DFT results

With DFT (PBEsol), we obtain for the point defect Fe(Cu) in Cu4LaSc in #65 (1 out of 16) a substitution energy of 1.00 eV.
Calculations on the point defect Rh(Co) in CoHfInIr in #216 (1 out of 8) with PET-OMat-S (machine-learned potential) yield a substitution energy of -0.93 eV.
Calculations on the point defect Sb(S) (next to 3 Mo) in MoSSe3Ta in #156 (1 out of 6) with optB88-vdW (remark: doubtful: it includes the strain energy of another functional's geometry) yield a substitution energy of 2.41 eV.
With MACE-MPA-0 (machine-learned potential), we obtain for Tl substituting for In in InNbO4 in P2/c (1 in 4) a substitution energy of 2.45 eV.
With BEEF-vdW, we obtain for the point defect Au(Fe) in Co3FeSc2 in #166 (1 out of 4) (remark: doubtful: it includes the strain energy of another functional's geometry) a substitution energy of 0.28 eV.
With HSE06 hybrid DFT, we obtain for the point defect Li(Zn) (site 1 of 4) in SeTe5Zn6 in #25 (1 out of 12) a substitution energy of 0.38 eV.
With HSE06 hybrid DFT, we obtain for the point defect Zn(Ni) in CuNiP in #216 (1 out of 8) (remark: doubtful: it includes the strain energy of another functional's geometry) a substitution energy of 0.34 eV.
Calculations on the point defect W(Ti) in AlGe2LaTi in #119 (1 out of 5) with DFT-LDA (remark: doubtful: it includes the strain energy of another functional's geometry) yield a substitution energy of 1.83 eV.
With PET-OMat-S (machine-learned potential), we obtain for the point defect Si(Sn) in Ge9Sn in #119 (1 out of 5) a substitution energy of -0.14 eV.
With r2SCAN meta-GGA, we obtain for the point defect As(Si) in PbPt5Si in #123 (1 out of 4) a substitution energy of 1.74 eV.
With SOGGA, we obtain for Ti substituting for Sc in Sc4Os7Ge6 in Im-3m (1 in 8) a substitution energy of 0.35 eV.
Calculations on the point defect Ag(Hf) in hafnium germanate in #15 (1 out of 4) with DFT-LDA (remark: doubtful: it includes the strain energy of another functional's geometry) yield a substitution energy of 14.14 eV.